Computed values

r²SCAN+rVV10 gives HfBeBi (Cmcm) a compression modulus of 53 GPa.
DFT (r2SCAN) predicts that LuIrGe (Pnma) has a compression modulus of 157 GPa.
DFT (r2SCAN) predicts that NdPt3B (P4mm) has a compression modulus of 186 GPa.
r²SCAN+rVV10 predicts that brannerite-type thorium titanate has a compression modulus of 164 GPa.
DFT (r2SCAN) gives hexagonal yttrium manganate (P63cm) a compression modulus of 167 GPa.
r²SCAN+rVV10 predicts that TlTb5Te4 (I4/m) has a compression modulus of 66 GPa.
DFT (r2SCAN) predicts that In28Ga3AsO48 (P-1) has a compression modulus of 171 GPa.
DFT (r2SCAN) predicts that Ti15VN16 (Im-3m) has a compression modulus of 293 GPa.
r²SCAN+rVV10 predicts that wadeite-type K2TiSi3O9 has a compression modulus of 84 GPa.
DFT (r2SCAN) predicts that yttrium zirconate pyrochlore has a compression modulus of 177 GPa.
r²SCAN+rVV10 predicts that In24ReAs7Se24 (P1) has a compression modulus of 36 GPa.
DFT (r2SCAN) gives La4Ir2Cl (R-3m) a compression modulus of 35 GPa.
r²SCAN+rVV10 predicts that BiSc8S4 (I4/m) has a compression modulus of 84 GPa.
r²SCAN+U+rVV10 gives Cs3MnCl5 (I4/mcm) a compression modulus of 16 GPa.
DFT (r2SCAN) predicts that Pr2Al3Si (Pmm2) has a compression modulus of 75 GPa.
DFT (r2SCAN) predicts that Ni2N (P4/mmm) has a compression modulus of 248 GPa.
DFT (r2SCAN) predicts that Cu4Au5 (I4/mmm) has a compression modulus of 156 GPa.
DFT (r2SCAN) gives cation-ordered rock-salt trilithium niobate a compression modulus of 104 GPa.
DFT (r2SCAN) predicts that Y4Se3 (Cmmm) has a compression modulus of 74 GPa.
DFT (LDA) predicts that NaZr2AsTe2 (R-3m) has a compression modulus of 62 GPa.
r²SCAN+rVV10 gives SrMo6Te6 (P-6) a compression modulus of 44 GPa.
DFT (r2SCAN) predicts that Hf7Zr8OsO32 (P1) has a compression modulus of 196 GPa.
DFT (r2SCAN) gives CuCd2InS4 (Pmn21) a compression modulus of 66 GPa.
DFT (r2SCAN) gives Pt9Ag17Sn (R3m) a compression modulus of 146 GPa.